First-principles data

Within r²SCAN, Sc3Zn4Ge4 [C2/m] is found to have an average QTAIM atomic volume of Sc of 12.3 Å3, an average QTAIM atomic volume of Zn of 15.7 Å3 and an average QTAIM atomic volume of Ge of 22.9 Å3.
Within r2SCAN+rVV10, Zr2Br3Cl3 [Pm] is found to have an average QTAIM atomic volume of Zr of 13.4 Å3, an average QTAIM atomic volume of Br of 36.0 Å3 and an average QTAIM atomic volume of Cl of 31.1 Å3.